AK13 predicts that In2Ga2Al3As7 in R3m has an effective mass of electrons of 0.12 m₀.